B1 ZnO
functional: r²SCAN
lattice parameter along the a axis: 4.268 Å
experiment: a = 4.275 Å (rocksalt, high-pressure phase, X-ray diffraction)

Y10Ga3As3 (P-62m)
functional: r²SCAN
lattice parameter along the a axis: 8.496 Å
lattice constant c: 6.442 Å

Na6FeS4 (P6_3mc)
functional: PBEsol
lattice parameter along the a axis: 8.842 Å
lattice constant c: 6.844 Å
experiment: a = 8.95, c = 6.91 Å

FeGa3 (P4_2/mnm), Pb incorporated on the Ga sublattice (2-fold site), 8.33% Pb doping
functional: r²SCAN
lattice parameter along the a axis: 6.311 Å
lattice constant c: 6.513 Å
⟨d_NN⟩ (dopant site, 2-fold coordination): 2.495 Å
change in average atomic volume: 4.341 %

LaOs4As12 (Im-3)
functional: r²SCAN
lattice parameter along the a axis: 8.578 Å
experiment: a = 8.544 Å (filled skutterudite)

Mg2Hg2SeTe3 (Cm)
functional: r²SCAN
lattice parameter along the a axis: 7.863 Å
b-axis lattice constant: 4.553 Å
lattice constant c: 14.77 Å
mass density: 5.726 g/cm^3
mean nearest-neighbor separation: 2.736 Å
Se–neighbour distance averaged over the 4 closest atoms: 2.702 Å

ZrNi2Si3 (C2/m)
functional: r²SCAN
lattice parameter along the a axis: 5.352 Å
b-axis lattice constant: 5.351 Å
lattice constant c: 11.98 Å

Ba2LaRuO6 (P-1)
functional: r²SCAN
remark: not the ground state
lattice parameter along the a axis: 6.025 Å
b-axis lattice constant: 6.026 Å
lattice constant c: 6.061 Å

Pt2Ni2Cu2Al9 (P-3m1), Sn incorporated on the Al sublattice (next to 6 Ni), 1/27 substitution
functional: r²SCAN
lattice parameter along the a axis: 4.162 Å
lattice constant c: 14.96 Å
⟨d_NN⟩ (dopant site, 6-fold coordination): 2.557 Å
change in average atomic volume: 1.085 %

wurtzite InP (P6_3mc), Ir incorporated on the In sublattice, 1/18 substitution
functional: r²SCAN
lattice parameter along the a axis: 4.146 Å
lattice constant c: 6.808 Å
⟨d_NN⟩ (dopant site, 4-fold coordination): 2.287 Å
change in average atomic volume: -1.631 %

Ta4V3Rh (P4/mmm)
functional: r²SCAN
lattice parameter along the a axis: 4.442 Å
lattice constant c: 6.319 Å

Mg6MnO8 (Fm-3m)
functional: r²SCAN
lattice parameter along the a axis: 8.363 Å
experiment: a = 8.38 Å (ordered defect NaCl superlattice, cubic)